Y8As3Te4Se (space group R-3m), neutral vacant As site (VAs), 32-atom cell / DFT-LDA / density of states within about 0.4 eV of the Fermi level: 0.451 states/eV per atom